r2SCAN0, of the electrons alone, at long wavelengths gives Sr$_{2}$Hf$_{3}$O$_{8}$ [C2/m] an optical birefringence of 0.139 and a refractive index n of 1.803.

r2SCAN, of the electrons alone, at long wavelengths gives KLaW2O8 [I-4] an optical birefringence of 0.001 and a refractive index n of 1.888.

r2SCAN, of the electrons alone, at long wavelengths gives Mg2In3AlO8 [C2/m] an optical birefringence of 0.049 and a refractive index n of 1.945.

HSE06, of the electrons alone, at long wavelengths predicts that Li$_{3}$LaTi$_{2}$Nb$_{2}$O$_{12}$ [Pn$\bar{3}$] has an optical birefringence of 0.000 and a refractive index n of 2.294.

PBE0, of the electrons alone, at long wavelengths gives NaScTi2O6 [R-3] an optical birefringence of 0.523 and a refractive index n of 1.879.

r2SCAN, of the electrons alone, at long wavelengths predicts that Li$_{2}$MgTiO$_{4}$ [Pmn2$_{1}$] has an optical birefringence of 0.061 and a refractive index n of 1.762.

HSE06, of the electrons alone, at long wavelengths predicts that Ba8HfTi7O24 [I4mm] has an optical birefringence of 0.086 and a refractive index n of 2.202.

r2SCAN, of the electrons alone, at long wavelengths predicts that WMoS$_{8}$ [P1] has an optical birefringence of 0.851 and a refractive index n of 2.645.

r2SCAN, of the electrons alone, at long wavelengths gives Ag2TeO3 [P21/c] an optical birefringence of 0.070 and a refractive index n of 2.294.

r2SCAN, of the electrons alone, at long wavelengths predicts that Ba$_{6}$Hf$_{5}$TaO$_{17}$N [Pmmm] has an optical birefringence of 0.136 and a refractive index n of 2.179.

When AlN (P63mc) is measured, the refractive index is 2.2. r2SCAN, of the electrons alone, at long wavelengths gives aluminium nitride an optical birefringence of 0.047 and a refractive index n of 2.050.

PBE0, of the electrons alone, at long wavelengths predicts that LuZn$_{3}$Hf$_{3}$F$_{21}$ [P42$_{1}$2] has an optical birefringence of 0.001 and a refractive index n of 1.407.

r2SCAN, of the electrons alone, at long wavelengths gives LiGaTi2O6 [P-31m] an optical birefringence of 0.315 and a refractive index n of 2.333.

r2SCAN, of the electrons alone, at long wavelengths gives Zn4Si10O23F2 [P1] an optical birefringence of 0.028 and a refractive index n of 1.532.

r2SCAN, of the electrons alone, at long wavelengths gives Zn(OH)2·H2O [P31c] an optical birefringence of 0.011 and a refractive index n of 1.478.

r2SCAN, of the electrons alone, at long wavelengths predicts that dilithium peroxide [P$\bar{6}$m2] has an optical birefringence of 0.301 and a refractive index n of 1.658.